Calculated properties

We ran RPBE//rev-vdW-DF2 on the reaction Ti(CH3)2Cp2* → Ti(CH2)(CH3)Cp2* + H* on Si/Ti-terminated C54-TiSi2(131) (axes a < b < c) (remark: this method puts whole depositions too far uphill; an adsorbate's ring lies on the surface, and has nearly left its metal) and found that its reaction energy for separately adsorbed reactants and products is 1.11 eV. When the reaction SiH2I2* → SiH2I* + I* on Ni/Si-terminated NiSi(111) precovered with 1.9 (EtCp) per nm² (1.54 nm² cell) is calculated with r2SCAN+rVV10//rev-vdW-DF2 (remark: not checked against measurements), the reaction energy for separately adsorbed reactants and products is -1.34 eV. When the reaction OMe* → O* + CH3* (ligand's decomposition on a metal; following MeOH → OMe* + H) on bare Ir(111) (1.02 nm² cell) is calculated with RPBE//r2SCAN+rVV10 (remark: not checked against measurements), the reaction energy ΔE is -0.13 eV and the best-site reaction energy to the product, among the sites sampled is -0.44 eV. When the reaction HI* → H* + I* on Mo(110) precovered with 2.3 acac per nm² (1.75 nm² cell, acac: acetylacetonate) is calculated with optB88-vdW//rev-vdW-DF2 (remark: not checked against measurements; the layer rearranges into a higher form than its reference, and a lower one may exist; the layer has a lower arrangement that the search missed), the reaction energy for separately adsorbed reactants and products is -2.57 eV.